Computed values

Crystal	Case	Method	Remark	Result
gaseous ZnEt(OSiMe3)	name: ethyl(trimethylsiloxo)zinc	G0W0@ωB97X-D3(BJ)//ωB97X-D3(BJ)	not checked against measurements	ionization energy of occupied level 14, counted from the highest, degenerate levels grouped 17.1 eV; ionization energy of occupied level 15, counted from the highest, degenerate levels grouped 17.4 eV; ionization energy of occupied level 16, counted from the highest, degenerate levels grouped 20.2 eV; ionization energy of occupied level 17, counted from the highest, degenerate levels grouped 21.8 eV; ionization energy of occupied level 18, counted from the highest, degenerate levels grouped 22.7 eV; ionization energy of occupied level 19, counted from the highest, degenerate levels grouped 24.0 eV
gaseous AlH3(NEtMe2)	name: (ethyldimethylamine)trihydridoaluminium (DMEAA)	G0W0@ωB97X-D3(BJ)//ωB97X-D3(BJ)	not checked against measurements	ionization energy of occupied level 14, counted from the highest, degenerate levels grouped 20.4 eV; ionization energy of occupied level 15, counted from the highest, degenerate levels grouped 22.2 eV; ionization energy of occupied level 16, counted from the highest, degenerate levels grouped 24.0 eV; ionization energy of occupied level 17, counted from the highest, degenerate levels grouped 25.0 eV; ionization energy of occupied level 18, counted from the highest, degenerate levels grouped 29.9 eV
gaseous ZnCl2(NCMe)	name: (acetonitrile)dichlorozinc	G0W0@ωB97X-D3(BJ)//ωB97X-D3(BJ)	not checked against measurements	ionization energy of occupied level 14, counted from the highest, degenerate levels grouped 30.6 eV
gaseous Li(dmae)	name: (2-dimethylaminoethoxo)lithium	G0W0@ωB97X-D3(BJ)//ωB97X-D3(BJ)	not checked against measurements	ionization energy of occupied level 14, counted from the highest, degenerate levels grouped 23.3 eV; ionization energy of occupied level 15, counted from the highest, degenerate levels grouped 27.7 eV; ionization energy of occupied level 16, counted from the highest, degenerate levels grouped 29.1 eV